DFT results

r2SCAN+U predicts that BaMnSi3O9 (P-6c2) has a distance to the next valence band of its spin of 0.00 eV.